Calculations on NbZrHf2Pb4O12 (space group I4/mmm) with GGA-PBE (remark: doubtful: the cell and its end members may not have kept one structure) yield a formation energy referenced to the P4/mmm phases of Pb2HfNbO6 and Pb2HfZrO6 of -0.068 meV per atom.